NaAlSi (P-6m2) by DFT-PBEsol → E$_{form}$ 0.05 eV per atom
tetragonal CdPbAs$_2$ (cadmium lead arsenide) (P-4m2, tetragonal) by LAK → E$_{form}$ -0.08 eV per atom
La4O (Pm-3m) by HISS → density of states N(E) averaged over approximately E$_F$ ± 0.2 eV 1.006 states/eV per atom
calcite LuBO$_3$ (R-3c, rhombohedral) by DFT (LDA) → E$_{form}$ -3.37 eV per atom